Calculated properties

## RhPSe(001) slab (P2₁3), film 11.6 angstroms in thickness
AM05 results
remark: doubtful: the gap is so narrow that the bands may be crossed or inverted
calculated Eg^dir: 0.180 eV